Simulation summary

DFT (r2SCAN) run on hexagonal BBa2H4P (space group P63mc, No. 186) finished: theoretical band-gap energy = 1.62 eV
hybrid DFT (HSE06) run on monoclinic ordered BaCd0.8Zn1.2O3 (space group C2/m, No. 12) finished: theoretical band-gap energy = 2.42 eV
DD-RSH-CAM with spin-orbit coupling run on rhombohedral ordered Sr0.5Ca0.5O (space group R-3m, No. 166) finished: theoretical band-gap energy = 6.54 eV
hybrid DFT (HSE06) run on orthorhombic I4Na3Tl (space group Cmmm, No. 65) finished: theoretical band-gap energy = 3.85 eV
hybrid DFT (HSE06) run on tetragonal KLiS (space group P4/nmm, No. 129) finished: theoretical band-gap energy = 4.17 eV
DFT (r2SCAN) run on Hg3Te2Cl2 (space group I213) finished: theoretical band-gap energy = 2.28 eV; vs measured: band gap = 3.0 eV
an optimally tuned hybrid with spin-orbit coupling run on cubic H6Mg2Os (space group Fm-3m, No. 225) finished: theoretical band-gap energy = 4.88 eV
r2SCAN+U run on BaCu2MnO6 (space group R-3) finished: theoretical band-gap energy = 1.06 eV
hybrid DFT (HSE06) run on tetragonal Be4CsLaN4 (space group P4/mcc, No. 124) finished: theoretical band-gap energy = 2.21 eV
DFT (PBE) run on Zr2Be2I (space group P-6m2) finished: theoretical band-gap energy = 0.00 eV
hybrid DFT (HSE06) run on orthorhombic La4N2S3 (space group Pnnm, No. 58) finished: theoretical band-gap energy = 1.95 eV
hybrid DFT (HSE06) run on Cu2MgS2 (space group P41212) finished: theoretical band-gap energy = 3.18 eV
hybrid DFT (HSE06) run on BaCu4Se3 (space group Cmcm) finished: theoretical band-gap energy = 0.68 eV
TASK run on cubic FeOsSiTi (space group F-43m, No. 216) finished: theoretical band-gap energy = 0.76 eV
r2SCAN+rVV10 run on ZrNF (space group Fmmm) finished: theoretical band-gap energy = 1.97 eV
r2SCAN+rVV10 run on monoclinic O4PbPd (space group P2/c, No. 13) finished: theoretical band-gap energy = 1.68 eV
hybrid DFT (HSE06) run on rhombohedral CdCl4Li2 (space group R-3m, No. 166) finished: theoretical band-gap energy = 4.11 eV
DD-r2SCANH with spin-orbit coupling run on Na4Sn2Si3O12 (space group R-3c) finished: theoretical band-gap energy = 7.44 eV
hybrid DFT (HSE06) run on tetragonal Ba3Lu2O5Se (space group P4/mmm, No. 123) finished: theoretical band-gap energy = 3.66 eV
DFT (PBE) run on tetragonal Ba2O2SeZn (space group P4/mmm, No. 123) finished: theoretical band-gap energy = 0.38 eV
hybrid DFT (HSE06) run on tetragonal GeHgS4Zn (space group I-4, No. 82) finished: theoretical band-gap energy = 2.49 eV
hybrid DFT (HSE06) run on trigonal ordered K0.5Na0.5BaVO4 (space group P-3m1, No. 164) finished: theoretical band-gap energy = 5.44 eV
hybrid DFT (HSE06) run on trigonal I3LiMg (space group P-31m, No. 162) finished: theoretical band-gap energy = 4.26 eV
BEEF-vdW run on tetragonal CoGa4GeTi (space group P4/mmm, No. 123) finished: theoretical band-gap energy = 0.00 eV
r2SCAN+rVV10 run on orthorhombic AsLiO8Sb2 (space group Cmmm, No. 65) finished: theoretical band-gap energy = 1.43 eV
r2SCAN+rVV10 run on NiAs-type PbPt finished: theoretical band-gap energy = 0.00 eV
DFT (r2SCAN) run on monoclinic Ba2Cl6Zn (space group P21, No. 4) finished: theoretical band-gap energy = 5.48 eV
hybrid DFT (HSE06) run on rhombohedral K2O6SiTe (space group R3, No. 146) finished: theoretical band-gap energy = 5.07 eV
hybrid DFT (HSE06) run on PbZrSi2O8 (space group C2/m) finished: theoretical band-gap energy = 3.05 eV
DFT (r2SCAN) run on MgZrN2 (space group P3m1) finished: theoretical band-gap energy = 2.64 eV
hybrid DFT (HSE06) run on cubic ordered BaHf0.5Zr0.5O3 (space group Fm-3m, No. 225) finished: theoretical band-gap energy = 4.91 eV
DFT (PBE) run on hexagonal LaNi2 (space group P6/mmm, No. 191) finished: theoretical band-gap energy = 0.00 eV; vs measured: LaNi2 (phase not stated): band gap = 0 eV (a metal, no gap)